First-principles data

| Compound | Space group | Case | Method | Remark | Isotropic hyperfine parameter a for ¹¹B [MHz] | b(¹¹B) (A∥ = a + 2b) [MHz] |
|---|---|---|---|---|---|---|
| BN | F-43m | N on B's site, charge +1, spin 1/2, about C3v symmetry, nucleus: B with 4 N at 1.55 to 1.57 Å, 3.79 Å from the atom with the most spin, mean of 3 alike | r2SCAN on HSE06 geometries | in a test radical the isotropic part was over 25% off the all-electron value | 4.09 | 0.76 |